Computed values

Crystal & Symmetry & System & Theory & Remark & Result \\
\hline
Y$_{4}$HfRh$_{5}$ & #123 & +0.5% [001] uniaxial strain & r2SCAN meta-GGA & doubtful & E$_{strained}$ − E$_{unstrained}$ 0.173 meV/atom \\
NiO & #166 & +1.5% uniaxial deformation along [1-100], cell otherwise fixed & rigid-ion Morse (force field) & - & E$_{strained}$ − E$_{unstrained}$ 2.156 meV/atom; σ$_{uniaxial}$ (tensile > 0) 4.952 GPa \\
Si$_{5}$C & #10 & (001) in-plane biaxial strain of -2.25% & Tersoff (force field) & - & E$_{strained}$ − E$_{unstrained}$ 14.79 meV/atom; mean in-plane stress σ$_{∥}$ (positive = tensile) -6.689 GPa \\
Zr$_{2}$TiS$_{4}$Se$_{2}$ & #156 & +1% [11-20] uniaxial strain & rev-vdW-DF2 & - & E$_{strained}$ − E$_{unstrained}$ 0.685 meV/atom; σ$_{uniaxial}$ (tensile > 0) 1.103 GPa \\
α-quartz GeO$_{2}$ & - & -1% [0001] uniaxial strain & r2SCAN meta-GGA & - & E$_{strained}$ − E$_{unstrained}$ 0.519 meV/atom; σ$_{uniaxial}$ (tensile > 0) -0.979 GPa \\
ordered SnS$_{0.25}$Se$_{0.75}$ & #12 & -0.8% [001] uniaxial strain & GGA-PBEsol & - & E$_{strained}$ − E$_{unstrained}$ 0.356 meV/atom; σ$_{uniaxial}$ (tensile > 0) -0.470 GPa \\
RhAgCu$_{5}$Al & #25 & strained +2.25% in shear between [010] and [001] & SevenNet-l3i5 (machine-learned potential) & - & E$_{strained}$ − E$_{unstrained}$ 0.892 meV/atom; τ 0.958 GPa \\
LaCN$_{2}$Cl & #11 & (001) in-plane biaxial strain of -2.4% & MACE-MPA-0 (machine-learned potential) & - & E$_{strained}$ − E$_{unstrained}$ 13.61 meV/atom; mean in-plane stress σ$_{∥}$ (positive = tensile) -5.784 GPa \\
Sr$_{3}$Ga$_{2}$Cu$_{2}$O$_{5}$Se$_{2}$ & #139 & +1% [100] uniaxial strain & BEEF-vdW & - & E$_{strained}$ − E$_{unstrained}$ 0.324 meV/atom; σ$_{uniaxial}$ (tensile > 0) 0.743 GPa \\
wurtz-kesterite Cu$_{2}$ZnSiS$_{4}$ & - & (001) in-plane biaxial strain of -4.5% & r2SCAN meta-GGA & - & E$_{strained}$ − E$_{unstrained}$ 36.66 meV/atom; mean in-plane stress σ$_{∥}$ (positive = tensile) -7.030 GPa \\
AgCu2BiF8 & I-4 & -1.2% uniaxial strain along [110] & GGA-PBEsol & - & E$_{strained}$ − E$_{unstrained}$ 0.697 meV/atom; σ$_{uniaxial}$ (tensile > 0) -1.241 GPa \\
Ac$_{2}$SiI$_{2}$ & #164 & (0001) in-plane biaxial strain of -2% & rev-vdW-DF2 & - & E$_{strained}$ − E$_{unstrained}$ 6.222 meV/atom; mean in-plane stress σ$_{∥}$ (positive = tensile) -1.240 GPa \\